First-principles data

formula, space group, theory, lowest zone-centre optic mode frequency (negative when imaginary) [cm^-1], mean κ_lat (T = 300 K) [W/mK], Tr(κ_L)/3 at 300 K with zero isotopic mass variance [W/mK]
vanadium ruthenium arsenide VRuAs, F-43m, DFT (PBEsol), 213.8, 28.17, 29.04